formula  case  functional  remark  result
amorphous InGaZnO4 cooled from the melt at 3 K/ps  In atom (neighbours O at 2.07, 2.07, 2.11, 2.22 and 2.27 Å; nearest metal Zn at 3.18 Å; 3.2 Å from the defect) at interstitial H (charge 0; as H on metal; nearest metals Zn at 1.7 Å, Zn at 1.7 Å, Ga at 2.8 Å, In at 3.1 Å and In at 3.2 Å)  LAK on r2SCAN geometries  a learned potential made the glass; the structure isn't a minimum in HSE06; the isotropic part lacks core polarization; this form is never the stable one in HSE06  isotropic hyperfine constant A_iso of ¹¹⁵In -67.9 MHz; principal value of A(¹¹⁵In) with the smallest magnitude -65.4 MHz; principal value of A(¹¹⁵In) with the second-largest magnitude -67.9 MHz; largest-magnitude eigenvalue of the In-115 hyperfine matrix -70.5 MHz
methylated a-SiO2 slab modeling SiOCH, bearing 2.8 Si-CH3 groups and 1.4 OH groups per nm²  reaction O-H* + CoCp2 → O-Co(C5H5)* + CpH (CoCp2 = bis(cyclopentadienyl)cobalt), 1.45 nm² supercell, gas pressure 10 Pa  transition-state theory on r2SCAN+rVV10  not checked against measurements; its electronic state is in doubt; one patch of a glass that a learned potential made; the slab may have a lower form  Arrhenius activation energy for desorption of the gaseous product at 250 °C 1.11 eV; log10 of the pre-exponential factor for product desorption in s⁻¹ at 250 °C 19.2; common logarithm of k_des in s⁻¹ for the volatile product at 250 °C 8.4